First-principles data

HSE06 on r2SCAN geometries predicts that an O atom (bonded to 4 In at 2.14 to 2.29 Å) in indium zinc oxide (amorphous, 5 In per 1 Zn) (quenched sample no. 4, free of defects) (remark: such values missed their lab check; a learned potential made the glass) has a nuclear quadrupole coupling constant C_Q of ¹⁷O of 1.91 MHz.